{"compound": "intermetallic Cs2Tl2Pb", "space_group": "C2/c, No. 15", "method": "r²SCAN", "bulk modulus B [GPa]": 12}